{"compound": "CHCCHO on Cu(111)", "method": "rev-vdW-DF2", "d(C_ads–Cu_surf), shortest [Å]": 2.03, "d(O_ads–Cu_surf), shortest [Å]": 2.18, "r_max(C–H), adsorbate-internal bonds [Å]": 1.11, "longest C–C bond in the adsorbed species [Å]": 1.45, "adsorbate C–O bond length [Å]": 1.25}